| Formula | Space group | Functional | Remark | Result |
|---|---|---|---|---|
| fcc Ag (100)/trirutile MgTa2O6 (100) junction | - | r2SCAN+rVV10 | - | shortest distance across 2.34 Å; interface dipole -0.574 eV |
| orthorhombic MoO3 (100) covered by tetragonal La2O2Te (101) | - | r2SCAN+rVV10 with HSE06 band edges | - | valence offset (film less substrate) 2.41 eV; conduction offset (film less substrate) 1.82 eV |
| antifluorite K2Te (110)/cubic MgAl2O4 (110) junction | - | r2SCAN+rVV10 | - | work of separation 0.773 J/m²; shortest distance across 2.50 Å; interface dipole -1.52 eV |
| Im-3m Ta(100) on Pm-3m BaZrO3(100) | - | r2SCAN+rVV10 | - | shortest distance across 2.08 Å; interface dipole 1.30 eV |
| Be2Ge2SbP3 | C2 | DFT-r2SCAN | - | magnetic moment 0.00 μB/atom |
| vertical PtSTe/ZrSeS heterostructure of monolayers | - | r2SCAN+rVV10 with HSE06 band edges | unreliable, as it has next to no gap | electron barrier from the lower sheet into the upper 0.920 eV |
| tetragonal NiF2 (100) covered by cubic AlP (110) | - | r2SCAN+rVV10 with HSE06 band edges | - | valence offset (film less substrate) 2.86 eV; conduction offset (film less substrate) -0.867 eV |
| SiO2 (101) [I-42d] covered by orthorhombic SrCaSi (100) | - | r2SCAN+rVV10 with HSE06 band edges | - | valence offset (film less substrate) 5.60 eV; conduction offset (film less substrate) -1.38 eV |
| aluminum containing dissolved indium at 500 kelvin | - | DFT-r2SCAN | - | free energy of segregation to grain boundaries -0.493 eV; segregation energy at the deepest site -0.772 eV; volume added per dissolved atom 9.99 Å³ |
| P63/mmc Zr(0001) on Fm-3m Al(111) | - | r2SCAN+rVV10 | - | work of separation 3.22 J/m²; shortest distance across 2.71 Å; contact potential 0.264 eV |
| monoclinic BiSe2 (10-1) covered by orthorhombic Ag2BaSnS4 (010) | - | r2SCAN+rVV10 with HSE06 band edges | - | valence offset (film less substrate) 0.370 eV; conduction offset (film less substrate) 0.746 eV |
| Ge/GaSb0.5P0.5 interface, (110) orientation, at the in-plane lattice constant of GaAs | - | HSE06+SOC | - | hole barrier from the first layer into the second 0.195 eV; computed first layer's gap 0.711 eV |
| vertical CaFI/SnS2 heterostructure of monolayers | - | r2SCAN+rVV10 with HSE06 band edges | - | electron barrier from the lower sheet into the upper 3.14 eV |
| cubic RbCaF3 (100)/tetragonal SnO2 (100) junction | - | r2SCAN+rVV10 | - | work of separation 0.896 J/m²; shortest distance across 2.11 Å; interface dipole -2.78 eV |
| orthorhombic TiGe2 (111)/hexagonal MgB2 (0001) junction, fit 3 | - | r2SCAN+rVV10 | - | work of separation 2.50 J/m²; shortest distance across 1.92 Å; contact potential -1.27 eV |
| hexagonal AgCoO2 (10-10) covered by rhombohedral CuFeO2 (01-12) | - | r2SCAN+rVV10 with HSE06 band edges | - | valence offset (film less substrate) 1.13 eV; conduction offset (film less substrate) 0.0521 eV |